Computed values

R-3 BaSnF6(01-12) on F-43m InP(110)
functional: r2SCAN+rVV10 with HSE06 band edges
valence-band offset (BaSnF6 minus InP): -5.57 eV
conduction-band offset (BaSnF6 minus InP): 0.802 eV

film of tetragonal HfO2(100) on cubic GaN(110)
functional: r2SCAN+rVV10 with HSE06 band edges
valence-band offset (HfO2 minus GaN): -1.29 eV
conduction-band offset (HfO2 minus GaN): 2.01 eV
experiment: the interface of GaN with HfO2: valence band offset 0.3 eV (in size); the interface of HfO2 with GaN: conduction band offset 0.5 eV (in size)

film of cubic KMgF3(100) on rhombohedral BaTiO3(11-20), lattice match 2
functional: r2SCAN+rVV10 with HSE06 band edges
valence-band offset (KMgF3 minus BaTiO3): -2.53 eV
conduction-band offset (KMgF3 minus BaTiO3): 3.60 eV

film of cubic NaCl(100) on cubic Si(111), lattice match 4
functional: r2SCAN+rVV10 with HSE06 band edges
valence-band offset (NaCl minus Si): -4.24 eV
conduction-band offset (NaCl minus Si): 1.33 eV

film of A-type Nd2O3(0001) on hexagonal Sr3GaN3(0001)
functional: r2SCAN+rVV10 with HSE06 band edges
remark: 4f levels left out
valence-band offset (Nd2O3 minus Sr3GaN3): -1.59 eV
conduction-band offset (Nd2O3 minus Sr3GaN3): 2.26 eV

film of cubic NaBr(100) on tetragonal Sm2O2Te(103)
functional: r2SCAN+rVV10 with HSE06 band edges
remark: 4f levels left out
valence-band offset (NaBr minus Sm2O2Te): -3.05 eV
conduction-band offset (NaBr minus Sm2O2Te): 0.267 eV

Fm-3m BaS(100) on Ia-3 In2O3(100)
functional: r2SCAN+rVV10 with HSE06 band edges
valence-band offset (BaS minus In2O3): 1.79 eV
conduction-band offset (BaS minus In2O3): 2.25 eV

film of tetragonal LaOF(101) on hexagonal CdS(10-10)
functional: r2SCAN+rVV10 with HSE06 band edges
valence-band offset (LaOF minus CdS): -1.29 eV
conduction-band offset (LaOF minus CdS): 2.92 eV

film of hexagonal Al5C3N(0001) on cubic InP(110)
functional: r2SCAN+rVV10 with HSE06 band edges
valence-band offset (Al5C3N minus InP): 0.0139 eV
conduction-band offset (Al5C3N minus InP): 0.933 eV

film of hexagonal ZnO(10-10) on orthorhombic AlInN2(010) [wurtzite (10-10)]
functional: r2SCAN+rVV10 with HSE06 band edges
valence-band offset (ZnO minus AlInN2): -0.613 eV
conduction-band offset (ZnO minus AlInN2): -0.607 eV

film of CaFe2O4-type SrY2O4(001) on cubic C(110)
functional: r2SCAN+rVV10 with HSE06 band edges
valence-band offset (SrY2O4 minus C): -0.885 eV
conduction-band offset (SrY2O4 minus C): -0.889 eV

Fm-3m BaF2(110) on P-3m1 MgCl2(0001), fit 2
functional: r2SCAN+rVV10 with HSE06 band edges
valence-band offset (BaF2 minus MgCl2): 0.767 eV
conduction-band offset (BaF2 minus MgCl2): 2.60 eV